First-principles data

Fe_4 on single-layer MoTe₂, lowest form found, unreacted with the surface by HSE06+D3(BJ)//r2SCAN+rVV10 (remark: the same calculation in r2SCAN+rVV10 missed its lab check; an atom lies within the surface; includes the cost of raising sunken adatoms to the surface; rests on an intact structure that is metastable against reacting with the surface; the program warned about an electronic state; the flat form isn't level) => binding energy per atom against isolated adatoms (positive if bound) -0.83 eV
Pd_2 on single-layer MoSe₂, lowest form found, unreacted with the surface by rev-vdW-DF2 (remark: the same calculation in r2SCAN+rVV10 missed its lab check) => binding energy per atom against isolated adatoms (positive if bound) 0.05 eV, energy to detach one atom as an isolated adatom 0.10 eV, energy per atom relative to the bulk metal 1.81 eV, binding energy per atom against free atoms (positive if bound) 2.22 eV
Mg_6 cluster on α-cristobalite SiO₂(101) (2.4 OSiMe3/nm², 2.4 OH/nm²), lowest form found, unreacted with the surface by HSE06+D3(BJ)//r2SCAN+rVV10 (remark: the same calculation in r2SCAN+rVV10 missed its lab check; an atom lies within the surface; may include a change of the surface itself; includes the cost of raising sunken adatoms to the surface; rests on an intact structure that is metastable against reacting with the surface) => binding energy per atom against isolated adatoms (positive if bound) 0.13 eV
Ni ad-cluster of 4 atoms on Ir(111), lowest form found, unreacted with the surface by RPBE (remark: the same calculation in r2SCAN+rVV10 missed its lab check) => binding energy per atom against isolated adatoms (positive if bound) 0.19 eV, energy to detach one atom as an isolated adatom 0.21 eV, energy per atom relative to the bulk metal 0.43 eV, binding energy per atom against free atoms (positive if bound) 3.70 eV, energy to split into adsorbed clusters of 2 and 2 atoms 0.49 eV